Calculated properties

compound	symmetry	functional	result
olivine-type cadmium orthogermanate	Pnma	DFT-r2SCAN	formation energy -1.57 eV/atom
monoclinic BaSiP$_2$	C2/c	DFT-r2SCAN	volume 24.8 Å³/atom